CoAu3Cu2Sn6 (No. 12) by PET-OMat-S (machine-learned potential) → volume 21.0 Å³/atom
Ni5In3 (No. 65) by PET-OMat-S (machine-learned potential) → volume 14.3 Å³/atom
TiTa2Mo3 (No. 123) by r2SCAN → volume 16.4 Å³/atom
Hf3Zr2S4Se6 (No. 8) by HSE06+D3 → volume 24.7 Å³/atom
Nb2Cr3C2 (C2/m) by PET-OMat-S (machine-learned potential) → volume 11.1 Å³/atom
MgGaAlO4 (No. 74) by LDA → volume 9.8 Å³/atom
Ag3Rh3Co6Al4 (No. 8) by PET-OMat-S (machine-learned potential) → volume 13.5 Å³/atom
Cs2KIrF6 (No. 225) by PET-MAD-S 1.6 (machine-learned potential) → volume 18.9 Å³/atom
Cd2HgZnS4 (No. 121) by PBEsol → volume 23.4 Å³/atom
Ga2S2Te (I41md) by PET-MAD-S 1.6 (machine-learned potential) → volume 25.9 Å³/atom
GaAl2BP4 (No. 156) by PBEsol → volume 18.1 Å³/atom
Pd2AuBi (Fm-3m) by r2SCAN → volume 18.2 Å³/atom
AuCoO2 (No. 194) by PET-OMAD-S (machine-learned potential) → volume 10.7 Å³/atom
SnGe3Se3Te (No. 8) by MACE-MPA-0 (machine-learned potential) → volume 26.1 Å³/atom
NaAu3Co4O8 (No. 44) by PBEsol → volume 10.8 Å³/atom
Cd2SeTe (No. 31) by r2SCAN → volume 31.9 Å³/atom